{"formula": "α-cristobalite SiO2(101) with 4.9 single silanols per nm²", "case": "band of the torsion of OH bonded to Hf (one mode per cell) at the reacting site after the step O-Hf(NEtMe)(OH)2* + H2O → O-Hf(OH)3* + HNEtMe (earlier: Hf(NEtMe)4 binds at O-H and loses NEtMe as HNEtMe, then H2O replaces the grafted group's NEtMe with OH, releasing HNEtMe (twice)), 1.6 nm² cell", "xc": "r²SCAN+rVV10", "remark": "such values missed their lab check in r2SCAN+rVV10; the product may have lower forms; less sure, as it couples to atoms that were held", "ω_harm [cm-1]": 453, "harmonic frequency of the deuterated isotopologue (D replacing H) [cm-1]": 347}
{"formula": "clean (111) surface of iridium", "case": "band of the symmetric Ga-C stretch of CH3 bonded to Ga (one mode per cell) at the reacting site after the step GaMe3 → GaMe2* + Me*, 1.0 nm² per periodic cell", "xc": "r²SCAN+rVV10", "remark": "such values missed their lab check in r2SCAN+rVV10; the product may have lower forms", "ω_harm [cm-1]": 506, "harmonic frequency of the deuterated isotopologue (D replacing H) [cm-1]": 469}
{"formula": "clean Ge(100)-p(2×2) with buckled dimers", "case": "band of the Mo-Cl stretch of Cl bonded to Mo (one mode per cell) at the reacting site after the step MoO2Cl2 → MoO2Cl* + Cl*, 1.3 nm² per periodic cell", "xc": "r²SCAN+rVV10", "remark": "the product may have lower forms", "ω_harm [cm-1]": 408}
{"formula": "bare Ru(0001)", "case": "band of the umbrella of CH3 bonded to C (4 modes per cell) at the reacting site after the step SiH3(NiPr2) → SiH3* + NiPr2*, 1.0 nm² cell", "xc": "r²SCAN+rVV10", "remark": "such values missed their lab check in r2SCAN+rVV10; the product may have lower forms", "harmonic band position averaged over modes with intensities as weights [cm-1]": 1374, "harmonic frequency of the deuterated isotopologue (D replacing H) [cm-1]": 1037}
{"formula": "(10-10) surface of AlN with one NH2 group bonded to each outermost aluminum and one hydrogen atom to each outermost nitrogen", "case": "band of the antisymmetric Al-N stretch of NH bonded to three Al (one mode per cell) at the reacting site after the step N-H* + HfCl4 → N-HfCl3* + HCl, 0.9 nm² per periodic cell", "xc": "rev-vdW-DF2", "remark": "the product may have lower forms; less sure, as it couples to atoms that were held", "ω_harm [cm-1]": 691}
{"formula": "Si0.5Ge0.5(100) bearing OH at the Si end and H at the Ge end of each dimer, zigzagging along the dimer row", "case": "band of the torsion of OH bonded to Si (2 modes per cell) at the reacting site after the step O-H* + MoO2Cl2 → O-MoO2Cl* + HCl, 1.2 nm² per periodic cell", "xc": "rev-vdW-DF2", "remark": "one random arrangement of the alloy; the product may have lower forms", "harmonic band position averaged over modes with intensities as weights [cm-1]": 433}
{"formula": "a-HfO2 terminated by OH at an areal density of 6.7 nm⁻²", "case": "band of the O-H stretch of OH bonded to Hf and Mo (one mode per cell) at the reacting site after the step O-H* + MoO2Cl2 → O-MoO2Cl* + HCl, 1.2 nm² per periodic cell", "xc": "r²SCAN+rVV10", "remark": "such values missed their lab check in r2SCAN+rVV10; one small patch, and a learned potential made the glass; the product may have lower forms", "ω_harm [cm-1]": 3718, "Morse-corrected vibrational frequency [cm-1]": 3525, "harmonic frequency of the deuterated isotopologue (D replacing H) [cm-1]": 2706}
{"formula": "zinc-blende gallium arsenide", "sg": "F-43m", "case": "Li_i–Be_Ga complex, charge 0, C3v symmetry, local vibrational mode: the highest of 4", "xc": "RPBE at r²SCAN's lattice", "remark": "may depend on the cell's size and k-points", "harmonic vibrational wavenumber [cm-1]": 587}